Simulation summary

Within harmonic transition-state theory on rev-vdW-DF2, SiH$_{4}$(ads) → SiH$_{3}$(ads) + H(ads) on Ru(0001) at a Cl precoverage of 6.9 nm⁻² (1.02 nm² cell) (remark: this method missed its lab check on clean surfaces' barriers) is found to have a log10(k$_{rev}$/s⁻¹) at 300 °C, per site at unit coverages of 9.6.

Within harmonic transition-state theory on rev-vdW-DF2, the dissociation of adsorbed Si$_{3}$H$_{8}$ into adsorbed SiH$_{3}$SiH$_{2}$ and SiH$_{3}$ on the Ni/Si-terminated NiSi(111) surface bearing 6.9 Cl atoms per nm² (1.16 nm² cell) (remark: this method missed its lab check on clean surfaces' barriers) is found to have a log10(k$_{rev}$/s⁻¹) at 300 °C, per site at unit coverages of -10.3 and a log10 of the probability of reaction per impinging gas molecule at 300 °C, provided the layer does not block it of -18.8.

bond scission in CH$_{3}$OH* to give CH$_{3}$* and OH* on Mo(110) with a pre-existing (CH$_{3}$)$_{3}$CN adlayer of density 2.9 nm⁻² (1.75 nm² cell) was studied in harmonic transition-state theory on RPBE//rev-vdW-DF2 (remark: a structure isn't fully relaxed; a lower path, on which other bonds change too, may exist), where its log10(k$_{rev}$/s⁻¹) at 300 °C, per site at unit coverages equals -11.5 and its log10 of the probability of reaction per impinging gas molecule at 300 °C, provided the layer does not block it equals -17.1.

Within harmonic transition-state theory on r²SCAN+rVV10//rev-vdW-DF2, N$_{2}$H$_{4}$(ads) → NH$_{2}$NH(ads) + H(ads) on Ir(211) at a F precoverage of 12.8 nm⁻² (1.09 nm² cell) (remark: the same calculation in rev-vdW-DF2 missed its lab check on clean surfaces' barriers) is found to have a log10(k$_{rev}$/s⁻¹) at 300 °C, per site at unit coverages of 6.7.

SiH$_{2}$Cl$_{2}$(ads) → SiHCl$_{2}$(ads) + H(ads) on NbSi$_{2}$(10$\bar{1}$2) (Si termination, Si precoverage 13.7 nm⁻²) (1.53 nm² cell) was studied in harmonic transition-state theory on RPBE//rev-vdW-DF2 (remark: the surface itself rearranges; the layer has a lower arrangement that the search missed), where its log10(k$_{rev}$/s⁻¹) at 300 °C, per site at unit coverages equals -2.3.

Within harmonic transition-state theory on r²SCAN+rVV10//rev-vdW-DF2, the reaction Al(CH$_{3}$)$_{3}$* → Al(CH$_{3}$)$_{2}$* + CH$_{3}$* on the Al termination of θ-CuAl$_{2}$(001) precovered by hfac at 2.2 per nm² (1.83 nm² cell, hfac: hexafluoroacetylacetonate) (remark: the same calculation in rev-vdW-DF2 missed its lab check on clean surfaces' barriers; the layer rearranges into a lower form than its reference; the surface itself rearranges; the layer has a lower arrangement that the search missed; counts from the reactant's rearranged layer; the search may have missed a lower arrangement of the layer) is found to have a log10(k$_{rev}$/s⁻¹) at 300 °C, per site at unit coverages of 2.9.

Within harmonic transition-state theory on RPBE//rev-vdW-DF2, the reaction Si2H6* → 2 SiH3* on Rh(111) precovered with 2.5 Me-amd per nm² (1.57 nm² cell, Me-amd: N,N'-dimethylacetamidinate) (remark: a bond is so stretched that an adsorbate may be little more than its pieces; the path may rise further; only an estimate, as no saddle converged; further bonds break past the saddle) is found to have a log10(k$_{rev}$/s⁻¹) at 300 °C, per site at unit coverages of -16.1.